DFT results

r²SCAN+rVV10 predicts that K<sub>2</sub>Sn<sub>2</sub>S<sub>5</sub> (C2/c, no. 15) has a cohesive energy of 3.62 eV per atom.
RPA gives HfAu<sub>3</sub> (Pmmn, no. 59) (based on the r2SCAN crystal structure) a cohesive energy of 4.51 eV per atom.
DFT-r2SCAN predicts that B6P (R-3m) has a cohesive energy of 6.12 eV per atom.
RPA gives full-Heusler Ru<sub>2</sub>MnGe (based on the r2SCAN crystal structure) a cohesive energy of 5.18 eV per atom.
DFT-r2SCAN gives RbBi<sub>2</sub> (Fd-3m, no. 227) a cohesive energy of 2.13 eV per atom.
RPA gives B2 HfRu (Pm-3m, no. 221) (based on the r2SCAN crystal structure) a cohesive energy of 7.30 eV per atom.
r²SCAN+rVV10 gives calcium boride (Pm-3m, no. 221) a cohesive energy of 6.19 eV per atom.
DFT-r2SCAN gives α-vanadia (Pmmn, no. 59) a cohesive energy of 5.83 eV per atom. When it is measured, the cohesive energy is 3802 kJ/mol (orthorhombic, atomization energy at 0 K).
DFT-r2SCAN gives CsCl-type nickel titanium a cohesive energy of 4.98 eV per atom.
DFT-r2SCAN predicts that L12 PdAu3 (Pm-3m) has a cohesive energy of 3.68 eV per atom.
DFT-r2SCAN predicts that ZnSc2S4 (Fd-3m) has a cohesive energy of 4.88 eV per atom.
DFT-r2SCAN gives BaMn2As2 (I4/mmm) a cohesive energy of 3.84 eV per atom.
DFT-r2SCAN gives rock-salt CoO (Fm-3m) a cohesive energy of 4.86 eV per atom. Experiment gives it a cohesive energy of 911.8 kJ/mol (298.15 K, atomisation enthalpy at 298 K).
DFT-r2SCAN predicts that Sr<sub>2</sub>CdGe<sub>2</sub>OS<sub>6</sub> (P-42<sub>1</sub>m, no. 113) has a cohesive energy of 4.15 eV per atom.
r²SCAN+rVV10 gives Sr2Bi2O5 (Pnma) a cohesive energy of 4.76 eV per atom.
r²SCAN+rVV10 gives strontium dinitrate (Pa-3, no. 205) a cohesive energy of 4.41 eV per atom.